{"compound": "Ni3In2S2", "space_group": "R-3m", "method": "anisotropic Eliashberg theory in PBEsol", "superconducting temperature by anisotropic Eliashberg theory [K]": 0.0}
{"compound": "CuRhV6", "space_group": "Pm-3", "method": "anisotropic Eliashberg theory in PBEsol", "superconducting temperature by anisotropic Eliashberg theory [K]": 1.6}
{"compound": "rock-salt lanthanum monoxide", "space_group": "Fm-3m", "method": "anisotropic Eliashberg theory in PBEsol", "superconducting temperature by anisotropic Eliashberg theory [K]": 2.8}
{"compound": "nickel triphosphide (NiP3)", "space_group": "Im-3", "method": "anisotropic Eliashberg theory in PBEsol", "superconducting temperature by anisotropic Eliashberg theory [K]": 1.7}
{"compound": "GaV3C", "space_group": "Cmcm", "method": "anisotropic Eliashberg theory in PBEsol", "superconducting temperature by anisotropic Eliashberg theory [K]": 0.8}
{"compound": "Rh5La7", "space_group": "C2/m", "method": "anisotropic Eliashberg theory in PBEsol", "superconducting temperature by anisotropic Eliashberg theory [K]": 0.5}
{"compound": "InTi2C MAX phase", "method": "anisotropic Eliashberg theory in PBEsol", "superconducting temperature by anisotropic Eliashberg theory [K]": 0.0, "experiment": "superconducting temperature 3.1 K"}
{"compound": "Zr3AlC4", "space_group": "Pm-3m", "method": "anisotropic Eliashberg theory in PBEsol", "superconducting temperature by anisotropic Eliashberg theory [K]": 1.0}
{"compound": "D022 niobium trialuminide", "space_group": "I4/mmm", "method": "anisotropic Eliashberg theory in PBEsol", "superconducting temperature by anisotropic Eliashberg theory [K]": 0.0, "experiment": "NbAl3 (tI8 (Al3Ti type), I4/mmm): superconducting temperature 0.64 K"}
{"compound": "MnP-type palladium monogermanide", "method": "anisotropic Eliashberg theory in PBEsol", "superconducting temperature by anisotropic Eliashberg theory [K]": 0.0}
{"compound": "MAX-phase GaMo2C", "method": "anisotropic Eliashberg theory in PBEsol", "superconducting temperature by anisotropic Eliashberg theory [K]": 7.2, "experiment": "superconducting temperature 4 K (MAX phase)"}
{"compound": "VTiN", "space_group": "P4/nmm", "method": "anisotropic Eliashberg theory in PBEsol", "superconducting temperature by anisotropic Eliashberg theory [K]": 1.7}
{"compound": "ZrCaAs2", "space_group": "R-3m", "method": "anisotropic Eliashberg theory in PBEsol", "superconducting temperature by anisotropic Eliashberg theory [K]": 0.0}
{"compound": "Lu2NS", "space_group": "P6_3/mmc", "method": "anisotropic Eliashberg theory in PBEsol", "superconducting temperature by anisotropic Eliashberg theory [K]": 0.2}
{"compound": "Nb4V2Si5", "space_group": "Ibam", "method": "anisotropic Eliashberg theory in PBEsol", "superconducting temperature by anisotropic Eliashberg theory [K]": 3.5}
{"compound": "WScC2", "space_group": "I4_1/amd", "method": "anisotropic Eliashberg theory in PBEsol", "superconducting temperature by anisotropic Eliashberg theory [K]": 7.1}
{"compound": "fcc zirconium", "method": "anisotropic Eliashberg theory in PBEsol", "superconducting temperature by anisotropic Eliashberg theory [K]": 12.1, "experiment": "Zr (hcp, P63/mmc): superconducting temperature 0.55 K"}
{"compound": "Th2AsTe", "space_group": "R-3m", "method": "anisotropic Eliashberg theory in PBEsol", "superconducting temperature by anisotropic Eliashberg theory [K]": 0.0}
{"compound": "Sn3Ca", "space_group": "Pm-3m", "method": "anisotropic Eliashberg theory in PBEsol", "superconducting temperature by anisotropic Eliashberg theory [K]": 0.2}